We ran r2SCAN+rVV10 on Na (110) on Ba$_3$As$_{14}$ (010) and found that its shortest nearest-neighbour distance across the interface is 2.86 Å and its interfacial dipole is -1.24 eV.
When V3Ge on Si(111) is calculated with r2SCAN, the specific interface energy γ$_i$ is 0.58 J/m^2.
When Pb(111) on CaF2(110) (fluorite structure) is calculated with r2SCAN+rVV10 (remark: this method failed a lab check: a work of adhesion's change between two substrates), the interface separation energy is 0.34 J/m^2, the work of adhesion (limited to the metal's work of cohesion) is 0.34 J/m^2 and the θ$_c$ is 106 deg.
When Sr (0001) on YOF (0001) is calculated with r2SCAN+rVV10 (remark: this method failed a lab check: work of separation), the work of separation per unit area is 0.32 J/m^2.
When SrZn$_2$As$_2$ (0001) with a NiSb (10$\bar{1}$1) overlayer is calculated with r2SCAN+rVV10 with HSE06 band edges (remark: this method failed a lab check: a barrier's change between two metals on one substrate), the n-type Schottky barrier height is 0.81 eV and the p-type Schottky barrier height is 0.28 eV.
When the Lu$_2$O$_3$/GaAs interface is calculated with dielectric-dependent PBE0 (remark: a learned potential made the glass; this method failed its lab check), the calculated gate dielectric bandgap is 5.494 eV.
When SrSe (100) on AlInP$_2$ (100) [zincblende (110)] is calculated with r2SCAN+rVV10, the work of separation per unit area is 0.42 J/m^2, the shortest nearest-neighbour distance across the interface is 2.48 Å and the interfacial dipole is -1.43 eV.
When TiAl (110) on RuP$_2$ (101) is calculated with r2SCAN+rVV10 (remark: this method failed a lab check: work of separation), the work of separation per unit area is 3.80 J/m^2.
We ran HSE06 + spin-orbit coupling on the InGaAs (68.75% In)/ZnTe heterojunction grown on MgS$_{0.5}$Te$_{0.5}$(110) and found that its hole barrier from In$_{0.6875}$Ga$_{0.3125}$As into ZnTe is 0.143 eV, its calculated band gap E$_g$ of In$_{0.6875}$Ga$_{0.3125}$As is 0.230 eV and its calculated band gap E$_g$ of ZnTe is 2.007 eV.
When crystalline Ta3HfN4 on amorphous ZrO2 is calculated with r2SCAN with HSE06 band edges (remark: a learned potential made the glass; doubtful), the p-type Schottky barrier height is 3.701 eV.
We ran r2SCAN+rVV10 on Sb (01$\bar{1}$5) on PrNbO$_4$ (22$\bar{1}$) (remark: this method failed a lab check: work of separation) and found that its work of separation per unit area is 0.38 J/m^2.
When the Sr$_2$Ta$_2$O$_7$ (010)/InP (100) heterojunction is calculated with r2SCAN+rVV10 with HSE06 band edges, the hole barrier from Sr$_2$Ta$_2$O$_7$ into InP is -2.85 eV and the electron barrier from InP into Sr$_2$Ta$_2$O$_7$ is 0.13 eV.